bare (001) face of tetragonal-phase SrTiO3, terminated by a SrO plane, etch step CH2F2(g) → CH2F (on 1 O and 1 Sr) + F (on 2 Sr), with the surface's Ti-O and Sr-O parted (CH2F2 breaking its C-F bond), 1.21 nm² cell | r²SCAN+rVV10 | F-C distance at the transition state (a bond that the reaction breaks): 1.66 Å | lower bound on the transition state's imaginary frequency: 457 cm-1
CoSi in P2_13, one I atom captured by the Si monovacancy, I next to 7 Co and 6 Si, including the vacancy's formation, I taken from HI with release of H2, removed Si referred to the pure element | DFT-r2SCAN (remark: not checked against measurements) | solution energy (without zero-point energy): 6.48 eV | solution energy (with zero-point energy): 6.51 eV
low quartz (SiO2), Mg_Si–S_O, charge -1, spin 1/2, about C1 symmetry, nucleus: O with 2 Si at 1.61 Å, 3.04 Å from the atom with the most spin | r²SCAN on HSE06 geometries (remark: in a test radical the isotropic part was over 25% off the all-electron value) | isotropic ¹⁷O hyperfine coupling a: -5.29 MHz | axial ¹⁷O hyperfine coupling b (A∥ = a + 2b): -4.58 MHz
theta-Al2O3 in C2/m, Hf_Al–Si_Al, charge -1, spin 1/2, on the Al site with 4 O at a mean 1.77 Å and the Al site with 6 O at a mean 1.93 Å, about Cs symmetry, nucleus: Si with 4 O at 1.68 to 2.11 Å, part of the defect, 2.63 Å from the atom with the most spin | DD-PBE0 on HSE06 geometries (remark: the isotropic part lacks core polarization) | isotropic ²⁹Si hyperfine coupling a: -13.8 MHz | axial ²⁹Si hyperfine coupling b (A∥ = a + 2b): -0.98 MHz
vacant O site near the boundary between non-crystalline La2O3 and non-crystalline SiO2, 3.3 Å into the amorphous SiO2 from interface 2, at a site bonded to 2 Si | HISS (remark: one site in one model; a nearby site is lower; a lower state of another sort isn't counted; the same calculation in HSE06 missed its lab check) | effective correlation energy U (charge +1): -0.99 eV
antipolar o-HfO2 (Pbca) with 3.12% of cation sites occupied by Y and 3.12% by P, stress-free, one quasi-random Hf30YPO64 cell | HSE06 on r²SCAN+rVV10 geometries (remark: not checked against measurements) | highest filled level relative to the polar Pca21 phase's (aligned at the anions): 0.03 eV | lowest empty level relative to the polar Pca21 phase's (aligned at the anions): -0.14 eV
Mo3Al in Pm-3n, Sn impurity, rich limits set by the pure elements or spontaneous vacancies, ignoring other compounds | RPBE on r²SCAN geometries (remark: the same calculation in r2SCAN missed its lab check; this route is in doubt) | equilibrium activation energy of diffusion by Mo vacancies, from its most stable site (Mo-rich): 7.22 eV | equilibrium activation energy of diffusion by Mo vacancies, from its most stable site (Al-rich): 5.68 eV
zinc-blende ZnSe in F-43m, Ag on Zn's site, in its lowest form at each charge | DD-r²SCAN (remark: not checked against measurements) | isotropic principal value of the elastic dipole (positive if it expands the crystal) (charge -1, Fermi level at the valence band top): 3.0 eV
aqueous cleavage of the Si-N bond of Si(OPO(OH)2)(OH)2-NHSiH3 (a cluster model of nitride in phosphoric acid) by HO2⁻ (keeping its O-O bond), 3 further explicit waters, etchant at 1 mol/L, associative path | PBE0-D3(BJ)/SMD//B3LYP-D4 (remark: this method missed its lab check; ωB97M-V's Si-N barriers are far below those from measured etch rates) | Gibbs energy barrier at 25 °C (largest rise from the reactants or any minimum reached first): 57.7 kJ/mol | log10 of the Eyring rate per bond in s⁻¹ (25 °C, 1 mol/L of etchant): 2.7
the second intermediate in the aqueous cleavage of the B-O bond of BF2-OSi(OH)3 (a cluster model of borosilicate glass) by OH⁻ with N(CH3)4⁺, 3 further explicit waters, etchant at 1 mol/L, its parts already together, associative path; at this point: adduct | B3LYP-D4/C-PCM | B-O distance (bond to the leaving group): 1.677 Å
InN (0001) growth surface, 2×2, with N adatoms and H surface coverage, reaction AlCl3(g) + H* → AlCl2* + HCl(g) (exchange with a surface group; the molecule's Cl atom bonds to the surface group's H atom, and the rest of the molecule stays on the surface) at a surface N adatom, 1.30 nm² cell | r²SCAN+rVV10 (remark: the saddle may be that of another motion) | zero-point correction to the activation barrier (from the adsorbed state): -0.12 eV | zero-point correction to the transition-state energy (relative to the separated reactants): -0.09 eV
SiFI3(ads) → SiI3(ads) + F(ads) on Si-terminated Mo5Si3(110) | optB88-vdW//rev-vdW-DF2 (remark: not checked against measurements) | reaction energy (each species adsorbed separately): -1.04 eV
interstitial C near the SiO2/4H-SiC interfaces on both polar faces (model 3), 5.0 Å into the amorphous SiO2 from interface 2, the C face, (000-1), of 4H-SiC against SiO2, bonded to 1 O + 1 Si at charge +2, bonded to 1 O + 2 Si at charge -2 | TASK (remark: one site in one model; includes a wider rearrangement of the stack; not converged with the cell's size; the same calculation in HSE06 missed its lab check) | effective correlation energy U (charge +1): -0.10 eV
adsorbate-free Ru(0001), N atom (bonded to 2 C and Ta; one of 2 alike) of intact adsorbed Ta(NMe2)5, coverage 0.99 per nm² | PBEsol ΔSCF on r²SCAN+rVV10 geometries (remark: not checked against measurements; at best metastable, as a reacted form is lower; the hole is probably overscreened in this small cell; a charge-transfer final state, so the main line may lie higher) | core-level N 1s binding-energy shift (relative to N bonded to 2 C and Ta in gaseous Ta(NMe2)5, a mean over 5 such atoms, after adding the adsorbate-free surface's work function): 0.11 eV
one palladium atom incorporated on the silicon sublattice in the outermost plane of the silicon-terminated (011) face of IrSi, axes b < a < c | BEEF-vdW on rescaled rev-vdW-DF2 geometries (remark: the same calculation in rev-vdW-DF2 missed its lab check on pure metals; reference state: a whole plane shifted sideways, so it may depend on the slab's size) | segregation energy (from the like site 4.5 Å deep, negative if this site is favored): -1.47 eV
slab of Si0.5Ge0.5(100) with OH and H bonded to the Si and Ge atoms of each dimer, respectively, on alternating sides of the row, etch step (*GeH)(*Si)2Si(OH) + HF(g) + H2O(g) → (*Si)2SiF(OH) + *GeH2 + H2O(g) (HF breaking the Si-Ge dimer bond, with H2O as the proton's relay), at the Si that starts bonded to O at 1.66, Si at 2.35, Si at 2.36 and Ge at 2.47 Å, whose 2.47 Å bond breaks, 1.22 nm² cell | rev-vdW-DF2//r²SCAN+rVV10 (remark: not checked against measurements; one random arrangement of the alloy) | co-adsorption energy of both molecules before reaction (negative if bound): -1.21 eV | reaction energy (from the separated reactants to the separated products): -1.39 eV | reaction energy (from the separated reactants to the adsorbed products, before desorption): -1.67 eV | desorption energy of the gaseous product: 0.28 eV